DFT results

Compound  Symmetry  Method  Resistivity at 300 K [μΩ cm]
AuCu3-type LaPd₃  -  r²SCAN  7.8
ThCr2Si2-type LaCo2Si2  I4/mmm  PBEsol  18.2
LaIn2Sn  P4/mmm  r²SCAN  16.9
BaRuIrAs2  I-4m2  PBEsol  46.5